DFT results

At the HSE06 hybrid DFT level, a substitutional vanadium impurity at the Si site adjacent to a substitutional Be impurity at the Si site in 4H-silicon carbide (4H polytype, charge -2, spin 1/2, on the hexagonal site of Si and the quasi-cubic site of Si, about Cs symmetry, nucleus: Si with 4 C at 1.85 to 1.89 Å, 2.96 Å from the atom with the most spin, mean of 2 alike) (remark: the isotropic part lacks core polarization) shows a ²⁹Si isotropic hyperfine coupling constant of -26.8 MHz and an anisotropic ²⁹Si hyperfine constant b (A∥ = a + 2b) of -1.52 MHz.